Calculated properties

r²SCAN run on Sc2SbS(20-21) in P63/mmc, #194 finished: surface energy = 0.9 J/m2
r2SCAN+rVV10 run on Rb3SbSe4(0 0 1) in Pnma, #62 finished: surface energy = 0.3 J/m2
r²SCAN run on V6Mo in R-3, (6-4-21) surface finished: surface energy = 2.9 J/m2
r²SCAN run on AlLa4LiO8(1 3 1) in Cmmm, #65 finished: surface energy = 0.9 J/m2
r²SCAN run on Ti2Zr2N3(2 0 1) in C2/m, #12 finished: surface energy = 1.9 J/m2
r²SCAN run on Cu2AgAsS4(0 1 0) in Pmn21, #31 finished: surface energy = 0.2 J/m2
r²SCAN run on Pd8Ge2Si(2 0 -1) in C2/m, #12 finished: surface energy = 1.5 J/m2
r²SCAN run on Zn4Si2O7(OH)2·H2O in Imm2, (101) surface finished: surface energy = 0.7 J/m2
r²SCAN run on Cu2Gd2As3O(1 0 3) in P4/nmm, #129 finished: surface energy = 0.9 J/m2
r²SCAN run on TiZnN2(10-11) in P3m1, #156 (remark: may be polar) finished: surface energy = 1.5 J/m2
r²SCAN run on YNi4Ge2 in Pnma, (102) surface, no spin finished: surface energy = 1.2 J/m2
r²SCAN run on SnNiZr half-Heusler(3 3 1), without spin polarization (remark: may be polar) finished: surface energy = 2.1 J/m2